DFT results

ScNbN₂ (10-13) [P6₃/mmc, hexagonal] by DFT (r2SCAN) → work function 2.9 eV
La₃Ga₄ (10-10) [R-3, rhombohedral] by DFT (r2SCAN) → surface energy 0.8 J/m²